Simulation summary

clean NiSi(010) (Pnma setting, b the shortest axis), surface Si atom (bonded to 4 Ni and Si, and to Cl of the adsorbate; 0.1 Å above the adsorbate-free surface's top heavy atom) beside reacted MoOCl4 (split into Cl3MoO (on Ni and Si) and Cl (on Si)), coverage 0.89 per nm² by RPBE ΔSCF on r2SCAN+rVV10 geometries (remark: its lab check passed, but had no case like this; the thin slab distorts; the surface is metastable, as it has a lower form; other products may be lower) -> core-level Si 2p3/2 binding energy (from the Fermi level, calibrated to one measured line) 99.84 eV, core-level Si 2p3/2 binding-energy shift (relative to the substrate's own line) 0.17 eV